DFT results

| Crystal | System | Theory | Remark | Result |
|---|---|---|---|---|
| SiO2/Si(111) interface | Si atom (bonded to 4 Si at 2.36 to 2.53 Å; 4.2 Å from the defect's centre; 7.1 Å into the Si from the interface) at interstitial H (charge -1; 8.5 Å into the Si from the interface) in a stack | HSE06 ΔSCF | atoms' shifts narrowly missed their lab check; one small model of the interface; the frozen core made Si's shifts 12% too large in test molecules | core-level Si 2p binding-energy shift (relative to the mean line inside the Si without the defect) -0.79 eV |
| nitrided SiO2/4H-SiC(11-20) | Si atom (bonded to 1 H at 1.83 Å and 4 C at 1.89 to 1.94 Å; bonded to the added H; 3.8 Å into the 4H-SiC from the interface) at interstitial H (charge -1; 3.7 Å into the 4H-SiC from the interface) in a stack | HSE06 ΔSCF | atoms' shifts narrowly missed their lab check; one small model of the interface; the frozen core made Si's shifts 12% too large in test molecules | core-level Si 2p binding-energy shift (relative to the mean line inside the 4H-SiC without the defect) -0.56 eV |
| SiO2 on (001)-oriented Si0.75Ge0.25 strained to match the silicon lattice | Si atom (bonded to 3 Si at 2.32 to 2.36 Å and 1 Ge at 2.39 Å; 3.9 Å from the defect's centre; 6.3 Å into the Si0.75Ge0.25 from the interface) at a Ge vacancy (charge -1; spin moment 1 μB; 6.3 Å into the Si0.75Ge0.25 from the interface) in a stack | PBEsol ΔSCF on HSE06 geometries | atoms' shifts narrowly missed their lab check; one small model of the interface; the alloy is an ordered stand-in; the mean of any spin-split line; the frozen core made Si's shifts 12% too large in test molecules | core-level Si 2p binding-energy shift (relative to the same atom without the defect) -0.51 eV |
| Si3N4/Si(001) interface | Si atom (bonded to 4 Si at 2.32 to 2.37 Å; 3.2 Å from the defect's centre; 7.9 Å into the Si from the other interface) at interstitial H (charge +1; 8.3 Å into the Si from the interface) in a stack | r²SCAN ΔSCF on HSE06 geometries | atoms' shifts narrowly missed their lab check; one small model of the interface; the frozen core made Si's shifts 12% too large in test molecules | core-level Si 2p binding-energy shift (relative to the same atom without the defect) 0.42 eV |
| Si3N4 on polar Al0.25Ga0.75N surfaces | Si atom (bonded to 3 N at 1.70 to 1.77 Å and 1 Se at 2.30 Å; bonded to the added Se; 2.1 Å into the amorphous Si3N4 from the interface at the metal face (0001) of Al0.25Ga0.75N) at an N dangling bond (backed by two Si and one Al) with Se in place of the N (charge +2; 1.4 Å into the amorphous Si3N4 from the interface at the metal face (0001) of Al0.25Ga0.75N) in a stack | HSE06 ΔSCF | atoms' shifts narrowly missed their lab check; one small model of the interface; includes a wider rearrangement of the stack; its carriers may lie in a trap of the stack's own; a bond of the stack has broken; the frozen core made Si's shifts 12% too large in test molecules | core-level Si 2p binding-energy shift (relative to the mean line inside the amorphous Si3N4 without the defect) 0.49 eV |
| HfO2/SiO2 gate stack on Si(001) | Si atom (bonded to 1 O at 1.65 Å and 3 Si at 2.33 to 2.37 Å; bonded to the added O; 1.9 Å into the Si from the Si/SiO2 interface at the channel's upper face) at interstitial O (charge 0; 0.8 Å into the Si from the Si/SiO2 interface at the channel's upper face) in a stack | r²SCAN ΔSCF on HSE06 geometries | atoms' shifts narrowly missed their lab check; one small model of the interface; the frozen core made Si's shifts 12% too large in test molecules | core-level Si 2p binding-energy shift (relative to the same atom without the defect) 0.77 eV |
| 4H-SiC | Au_i, 4H polytype, charge +1, on the Si site with 4 C at 1.89 to 1.90 Å, atom: Si with 4 C at 1.83 to 1.95 Å, 1 Au at 2.27 Å and 5 Si at 2.41 to 2.56 Å, part of the defect | HSE06 ΔSCF on r²SCAN geometries | such values missed their lab check; the frozen core may make Si's shifts 10 to 20% too large | core-level Si 2p binding-energy shift (relative to the mean over Si's sites in the perfect crystal) 1.86 eV |
| pseudomorphic Si0.5Ge0.5 on Si(001) | Si atom (bonded to 3 Si at 2.34 to 2.35 Å and 1 Ge at 2.38 Å; 4.6 Å from the defect's centre; 7.7 Å into the Si0.5Ge0.5 from the other interface) at interstitial H (charge -1; 7.9 Å into the Si0.5Ge0.5 from the interface) in a stack | r²SCAN ΔSCF on HSE06 geometries | atoms' shifts narrowly missed their lab check; one small model of the interface; the frozen core made Si's shifts 12% too large in test molecules | core-level Si 2p binding-energy shift (relative to the mean line inside the Si0.5Ge0.5 without the defect) -0.27 eV |
| HfO2/SiO2 on Si0.75Ge0.25(001) strained to Si | Si atom (bonded to 3 Si at 2.36 to 2.39 Å and 1 Ge at 2.48 Å; 3.7 Å from the defect's centre; 7.4 Å into the Si0.75Ge0.25 from the Si0.75Ge0.25/SiO2 interface at the channel's upper face) at a Si vacancy (charge -1; spin moment 1 μB; 7.3 Å into the Si0.75Ge0.25 from the Si0.75Ge0.25/SiO2 interface at the channel's upper face) in a stack | r²SCAN ΔSCF on HSE06 geometries | atoms' shifts narrowly missed their lab check; one small model of the interface; the alloy is an ordered stand-in; the mean of any spin-split line; the frozen core made Si's shifts 12% too large in test molecules | core-level Si 2p binding-energy shift (relative to the same atom without the defect) -0.40 eV |